crystal & space group & functional & net magnetization [μB per atom] \\
\hline
Ga₂Mn₆N & P4/mmm & r2SCAN meta-GGA & 0.8 \\
CCrMn₂ & P2₁/m & r2SCAN meta-GGA & 0.0 \\
CrPd₉Sn₂ & P4/mmm & r2SCAN meta-GGA & 0.0 \\
RbPb2CeCl8 & P2/m & r2SCAN+U & 0.1 \\
Ba2CoIr3O12 & C2/m & r2SCAN+U & 0.1 \\
FeMnP₂Sr & I-4m2 & r2SCAN meta-GGA & 0.2 \\
BaCuF₆ & R-3m & r2SCAN meta-GGA & 0.1 \\
EuOsRhSi2 & I-4m2 & r2SCAN meta-GGA & 1.4 \\